DFT (r2SCAN) run on Y3Rh2Ir7 (R-3m) finished: ρλ along the worst axis = 14.0 ×10⁻¹⁶ Ω m²
DFT (r2SCAN) run on Dion–Jacobson Nb2LaRbO7 (Imma, No. 74) finished: E_f = -3.10 eV/atom
r2SCAN+U run on VSc2CaO6 (P1, No. 1) finished: single-crystal elastic constant C11 = 300 GPa, single-crystal elastic constant C12 = 145 GPa, single-crystal elastic constant C13 = 106 GPa, single-crystal elastic constant C22 = 273 GPa, single-crystal elastic constant C23 = 103 GPa, single-crystal elastic constant C33 = 244 GPa
DFT (r2SCAN) run on NiNbB2 (Pnma, No. 62) finished: plasma frequency ω_p = 3.69 eV, root-mean-square Fermi velocity = 3.46 ×10⁵ m/s, ρ_0 × λ = 13.3 ×10⁻¹⁶ Ω m², minimum plasma frequency = 3.62 eV, maximum plasma frequency = 3.83 eV, ρλ product along the best axis = 12.1 ×10⁻¹⁶ Ω m²